HCHO(a) → HCO(a) + H(a) on the Ir(111) facet; RPBE//rev-vdW-DF2 (remark: not checked against measurements); reaction energy (each species adsorbed separately): -0.69 eV
anatase-type TiO2 with Ti-site co-doping by 2 Ga and 2 Sb per 8 formula units, lowest in energy of the arrangements tried, relaxed to σij = 0, P2 space group, ideal anatase frame with a ≤ b, one domain, fixed-strain response at 0 K; DFT (PBEsol) (remark: the same calculation in r2SCAN+rVV10 missed its lab check); lowest principal static permittivity: 14.1; middle principal static permittivity: 19.8; highest principal static permittivity: 28.0
Co substituting for Mo in free-standing monolayer 2H-MoSe2; HSE06 hybrid DFT (remark: the spin is unsure; may be a broken-symmetry spin state; such sites, shapes and spins missed their lab check); net spin moment (charge +1): 0.0 μB; net spin moment (charge 0): 3 μB
wurtzite AlN (P63mc), Al on N's site, charge 0, spin 1, about C3v symmetry, nucleus: Al with 3 N at 1.86 to 1.87 Å and 1 Al at 2.32 Å, 2.32 Å from the atom with the most spin, mean of 3 alike; PBEsol on HSE06 geometries (remark: the isotropic part lacks core polarization); isotropic ²⁷Al hyperfine coupling a: 104 MHz; axial ²⁷Al hyperfine coupling b (A∥ = a + 2b): 12.9 MHz
α-quartz SiO2 (P3221), interstitial N, net spin 1 μB at charge -2 and 0 μB at charge -3, in a metastable form at charge -2; HISS + one-dimensional multiphonon theory with HSE06 coupling (remark: one charge is never the lowest (negative U); an unsure charge correction; one vibration describes it poorly; the repulsion is overstated; such values missed their lab check badly, and real capture can be far faster); direct multiphonon capture cross-section at 300 K (electron capture at charge -2): 6.1e-23 cm²
wurtzite Ga0.75Sc0.25N doped with 33.3% Al on the cation sites, zero external stress, random alloy modelled by one Ga20Al16Sc12N48 SQS, no domain walls; r2SCAN meta-GGA (remark: not checked against measurements); elastic constant C11: 313 GPa; elastic constant C12: 142 GPa; elastic constant C13: 120 GPa; elastic constant C33: 264 GPa; elastic constant C44: 91 GPa
TiBaO3 (P4mm), tetragonal perovskite structure, in shear on (010) along [001], other stresses relaxed; r2SCAN meta-GGA (remark: in r2SCAN the structure is unstable, or nearly so, even before it's strained); strain energy (at 12.2% shear strain): 49.4 meV/atom; strain energy (at 14% shear strain): 63.4 meV/atom; strain energy (at 14.8% shear strain): 69.8 meV/atom; strain energy (at 15.8% shear strain): 77.9 meV/atom; strain energy (at 17.5% shear strain): 92.5 meV/atom
amorphous Ga2O3, O atom (bonded to 3 Ga; 3.22 Å from the defect) at interstitial H (charge -1; as a hydroxyl; nearest metals Ga at 2.5 Å, Ga at 2.6 Å, Ga at 2.6 Å, Ga at 2.7 Å and Ga at 3.0 Å); r2SCAN meta-GGA (remark: not checked against measurements; a learned potential made the glass; metals trap two of the electrons, and in HSE06 such forms are almost never as stable as charge +1; without the cell's charged background, about 0.2 eV higher per unit of positive charge; with the core hole its sign may differ); initial-state O 1s binding-energy shift (relative to its element's mean in the defect-free film): -0.08 eV; initial-state O 1s binding-energy shift (relative to the same atom without the defect): -0.27 eV
reaction Mo(CH2CHCH2)Cp(CO)2* + O* → Mo(cyclo[CCHCHCHCH])(CH2CHCH2)(CO)2* + OH* on Mo(111); rev-vdW-DF2 (remark: this method puts whole depositions too far uphill); reaction energy (each species adsorbed separately): -0.45 eV
wurtzite ZnO (P63mc), V_{Zn}–V_{O} pair, charge +1, spin 1/2, about C1 symmetry, nucleus: O with 3 Zn at 1.88 to 1.90 Å, 3.48 Å from the atom with the most spin; r2SCAN on HSE06 geometries (remark: in a test radical the isotropic part was over 25% off the all-electron value); isotropic ¹⁷O hyperfine coupling a: -6.07 MHz; axial ¹⁷O hyperfine coupling b (A∥ = a + 2b): -7.10 MHz
vacancy-compensated Mg-doped Pca2₁ ZrO2, Mg on 3.12% of cation sites and vacancies on 1.56% of O sites, coherently strained (001) film, +3% biaxial, disorder represented by one Zr31MgO63 quasirandom cell, single ferroelectric domain, 1-axis long, 3-axis parallel to the fluorite-referenced polarization; DFT (PBEsol) (remark: not checked against measurements); piezoelectric constant e33: -2.30 C/m²; piezoelectric constant e31: -3.58 C/m²; piezoelectric constant e32: -2.38 C/m²; piezoelectric constant e15: -0.71 C/m²; piezoelectric constant e24: 0.47 C/m²
bare α-Al2O3 (0001) substrate, Cl atom (in Cl5Si2; bonded to Si; one of 2 alike) of reacted Si2Cl6 (split into Cl5Si2 (on Al and O) and Cl (on Al)), adsorption density 0.73 nm⁻²; r2SCAN+rVV10 (remark: other products may be lower); bond length Cl-Si: 2.03 Å; height above the adsorbate-free surface's top heavy atom: 4.7 Å